First-principles data

According to r²SCAN, Mg<sub>2</sub>Ni<sub>3</sub>Pt (P6<sub>3</sub>/mmc) has a ΔH<sub>f</sub> of -0.35 eV atom⁻¹.
At the r²SCAN level, BaZr2N3 (P-3m1) shows a ΔH<sub>f</sub> of -1.62 eV atom⁻¹.
At the r²SCAN+rVV10 level, SnTeO4F2 (P21/c) shows a ΔH<sub>f</sub> of -1.68 eV atom⁻¹.
At the r²SCAN+U level, CaNdNiTaO<sub>6</sub> (P2<sub>1</sub>) shows a ΔH<sub>f</sub> of -3.10 eV atom⁻¹.
According to r²SCAN, Al4AsP3 (Pmn21) has a ΔH<sub>f</sub> of -0.71 eV atom⁻¹.
At the r²SCAN level, Co<sub>3</sub>SeS<sub>5</sub> (P2<sub>1</sub>) shows a ΔH<sub>f</sub> of -0.42 eV atom⁻¹.
According to r²SCAN+rVV10, Al6ON5Cl (Cc) has a ΔH<sub>f</sub> of -1.76 eV atom⁻¹.
At the r²SCAN level, Dy<sub>5</sub>Tm<sub>3</sub>Ir<sub>2</sub>In<sub>2</sub> (F-43m) shows a ΔH<sub>f</sub> of -0.69 eV atom⁻¹.
According to r²SCAN+rVV10, HfSiSe (P4/nmm) has a ΔH<sub>f</sub> of -1.13 eV atom⁻¹.
According to PBEsol, Ba5Sb4Te3 (P-3m1) has a ΔH<sub>f</sub> of -1.23 eV atom⁻¹.
At the HSE06+D3 level, HgZnAsI (Pmma) shows a ΔH<sub>f</sub> of -0.28 eV atom⁻¹.
At the HSE06 level, CdSiN<sub>2</sub> (Pna2<sub>1</sub>) shows a ΔH<sub>f</sub> of -0.61 eV atom⁻¹.